According to HSE06, TiAuZnIn (space group F-43m, cubic) has a computed band gap E_g of 0.00 eV.

According to r²SCAN+D3(BJ), CuC2NH2Br (space group P-1, triclinic) (under biaxial strain of +2.4% in the (010) plane) has a computed band gap E_g of 1.05 eV.

At the DD-RSH-CAM+SOC level, SrLaAgSe3 (space group C2/m, monoclinic) shows a computed band gap E_g of 2.00 eV.

At the HSE06 level, Rh3PtGa2 (space group P2/m, monoclinic) ((001) plane strained biaxially by +3%, remaining dimensions unchanged) shows a computed band gap E_g of 0.00 eV.

At the r²SCAN+D3(BJ) level, InSe (space group C2/m, monoclinic) shows a computed band gap E_g of 1.10 eV. In experiments on InSe (ε and β), the band gap is 1.25 eV (298 K, direct, approximate).

At the DD-r²SCANH level, Sr2GeO4 (space group P21/m, monoclinic) shows a computed band gap E_g of 7.17 eV.

According to WC, HgYOSe (space group C2, monoclinic) (constrained to the HgBiOSe lattice) has a computed band gap E_g of 1.08 eV.

At the r2SCAN level, Ti2TaMoNb2C6 (space group C2) shows a computed band gap E_g of 0.00 eV.

According to rSCAN, In4Ga2P3As3 (space group P3m1) has a computed band gap E_g of 0.35 eV.

According to SCAN0, Sn3N4 (space group R-3m, rhombohedral) has a computed band gap E_g of 1.72 eV. Experiment gives Sn3N4 (γ, spinel, Fd-3m) a band gap of 1.6 eV (direct, approximate).

At the HSE06 level, ordered Mg0.125Zn0.875O (space group P3m1, trigonal) (under biaxial strain of +3% in the (0001) plane) shows a computed band gap E_g of 2.81 eV.

At the PBEsol+D3(BJ) level, CaAu2GeS4 (space group I222, orthorhombic) (constrained to the CaAg2GeS4 lattice) shows a computed band gap E_g of 0.00 eV.

At the HSE06 level, SnGe4Si (space group Imm2, orthorhombic) shows a computed band gap E_g of 0.52 eV.

At the AM05 level, ordered Cu2Sn0.5Ge0.5S3 (space group Cm, monoclinic) (under biaxial strain of +3% in the (100) plane) shows a computed band gap E_g of 0.00 eV.

According to WC, AlBN2 (space group P3m1, trigonal) has a computed band gap E_g of 4.07 eV.

According to r2SCAN, Li3BrICl (space group Cc) (+1.5% biaxial strain in the (100) plane) has a computed band gap E_g of 5.03 eV.